Task: estimate the r2SCAN+U result for TaVO₄ (P2₁/c, No. 14).
Answer: gap slope with pressure -8.0 meV/GPa, calculated gap slope with log volume 1.81 eV, calculated least direct gap slope with log volume 0.53 eV, log moment slope with log volume 0.27 and hydrostatic bulk modulus 227 GPa